First-principles data

Task: estimate the PBEsol result for RbCsSc2S4 [No. 187].
Answer: calculated direct band gap 2.473 eV

Q: What does GLLB-SC give for calcite-type indium orthoborate [No. 167] (+2% uniaxial strain along [1-100])?
A: The calculated direct band gap is 5.575 eV.

Q: What does evGW@r²SCAN give for RbCaH3 (rubidium calcium hydride) [No. 221]?
A: The calculated direct band gap is 7.389 eV.

Q: What does DD-RSH-CAM give for Mg4Zn4S7Se [P3m1] (+3% biaxial strain in the (10-10) plane, other dimensions held)?
A: The calculated direct band gap is 3.377 eV.